DFT results

r2SCAN+rVV10 gives SnCs₃PSe₇ (P1̄, no. 2) an elastic stiffness C45 of -1.1 GPa, an elastic stiffness C46 of 0.7 GPa and an elastic stiffness C56 of 0.9 GPa.

r2SCAN+rVV10 predicts that C9H14O4S (P-1) has an elastic stiffness C24 of -3.8 GPa, an elastic stiffness C25 of 2.5 GPa, an elastic stiffness C26 of 1.0 GPa, an elastic stiffness C34 of 2.2 GPa, an elastic stiffness C35 of 4.1 GPa and an elastic stiffness C36 of -0.4 GPa.